O vacancy plus Cl close to the interface between orthorhombic-phase HfO2(100) and amorphous SiO2, depth into orthorhombic HfO2 from interface 1: 0.7 Å
functional: HSE06 hybrid DFT
remark: one site in one model
spin-only total magnetic moment of the supercell, charge state -1: 0.00 μ_B
shortest bond length of the Cl atom, to Hf, charge state -1: 2.396 Å
intrinsic atomic orbital (IAO) partial charge of Cl in charge state -1: -0.15 e

interstitial O atom close to the interface between SiO2 and 4H-SiC(1-100), 0.0 Å into the 4H-SiC from interface 2, bonded to 2 Si at charge +1, bonded to 2 Si at charge -2
functional: HSE06 hybrid DFT
remark: one site in one model; the defect moves or rebonds away from this site
spin-only total magnetic moment of the supercell, charge state 0: 0.00 μ_B
shortest bond length of the O atom, to Si, charge state 0: 1.629 Å
intrinsic atomic orbital (IAO) partial charge of O in charge state 0: -0.89 e

V_O + H near the Al2O3/In0.5Ga0.5As(110) interface, within the amorphous Al2O3 network, 0.3 Å beyond interface 1, where the upper (110) surface of In0.5Ga0.5As joins it
functional: HSE06 hybrid DFT
remark: one site in one model; the passivant doesn't stay bonded at the defect; its depth differs with its charge
spin-only total magnetic moment of the supercell, charge state +1: 0.00 μ_B
shortest bond length of the H atom, to O, charge state +1: 0.970 Å
intrinsic atomic orbital (IAO) partial charge of H in charge state +1: 0.39 e

individual C atom on a defect-free, free-standing trigonal prismatic (1H) WS2 monolayer, where it comes down on the surface
functional: RPBE-D3(0) on r²SCAN+rVV10 geometries
total m_spin: 2 μ_B

near-interface V_W in a-HfO2/1L WS2, 3.1 Å inside the 1L-WS2 from interface 2, site with 6 bonds to S
functional: HSE06+D3(BJ)
remark: one site in one model; the carrier is trapped on other atoms nearby
spin-only total magnetic moment of the supercell, charge state -1: 1 μ_B
shortest S–S internuclear distance across the vacancy with defect charge q = -1: 3.05 Å
max. Hirshfeld spin per atom (W, q = -1): 0.28 μ_B

an O vacancy with added N near the interface of amorphous Al2O3 on monolayer WSe2, 1.7 Å into the amorphous Al2O3 from interface 1
functional: HSE06+D3(BJ)
remark: one site in one model
spin-only total magnetic moment of the supercell, charge state +1: 0.00 μ_B
shortest bond length of the N atom, to O, charge state +1: 1.516 Å
intrinsic atomic orbital (IAO) partial charge of N in charge state +1: -0.69 e

substitutional Pt on the Si sublattice with added H, close to the interface of SiO2 on Si(001) (model 3), 3.4 Å on the silicon side of interface no. 1
functional: HSE06 hybrid DFT
remark: one site in one model; the passivant doesn't stay bonded at the defect
spin-only total magnetic moment of the supercell, charge state 0: 1 μ_B
max. Hirshfeld spin per atom (Pt, q = 0): 0.20 μ_B

vacant Ga site near the interface of pseudomorphic Al0.5Ga0.5N on GaN(0001), 1.0 Å deep in GaN from interface 1, the Ga-polar (0001) face of GaN in contact with Al0.5Ga0.5N, 4-fold N coordinated
functional: HSE06 hybrid DFT
remark: one site in one model; the defect moves or rebonds away from this site
spin-only total magnetic moment of the supercell, charge state +3: 0.00 μ_B
shortest N–N internuclear distance across the vacancy with defect charge q = +3: 1.53 Å